Q: What does r²SCAN+rVV10 give for O-deficient, Nd-doped monoclinic HfO2 (P21/c), 6.25% of cation sites holding Nd and 1.56% of O sites empty for charge neutrality (clamped to the polar phase's (001) plane at 0% biaxial strain, in its own lowest orientation, one quasi-random Hf30Nd2O63 cell)?
A: The ECN(Nd) is 6.2, the average bond length of Nd is 2.316 Å, the ECN(Hf) is 6.6, the average bond length of Hf is 2.125 Å, the ECN(O) is 3.4 and the average bond length of O is 2.131 Å.